Within DFT-r2SCAN, Ir3Si in I4/mcm, No. 140 is found to have an average C_abs/V of a small sphere in water (λ = 700–1350 nm) of 3.2 μm² per μm³ and an average C_abs/V of a small sphere in water (λ = 400–700 nm) of 7.4 μm² per μm³.
α-AuSe was studied in r2SCAN+rVV10, where its average C_abs/V of a small sphere in water (λ = 700–1350 nm) equals 1.9 μm² per μm³ and its average C_abs/V of a small sphere in water (λ = 400–700 nm) equals 11.6 μm² per μm³.
TiAuAl in P63/mmc, No. 194 was studied in r2SCAN+rVV10, where its average C_abs/V of a small sphere in water (λ = 700–1350 nm) equals 5.0 μm² per μm³ and its average C_abs/V of a small sphere in water (λ = 400–700 nm) equals 17.0 μm² per μm³.
SnSbTe in P4/nmm was studied in DFT-r2SCAN, where its average C_abs/V of a small sphere in water (λ = 700–1350 nm) equals 2.4 μm² per μm³ and its average C_abs/V of a small sphere in water (λ = 400–700 nm) equals 8.4 μm² per μm³.